Au3Ti6N4 [R3m] by r2SCAN (remark: the magnetic order is undecided) => magnetic moment 0.00 μB per atom
Sr16Ti6IrTaO32 [P-1] by r2SCANh => magnetic moment 0.00 μB per atom
Tl2Sc6Sb3Se6 [P-31m] by r2SCAN => magnetic moment 0.00 μB per atom
Ba3In3Ge2TaO14 [P321] by HSE06 => magnetic moment 0.00 μB per atom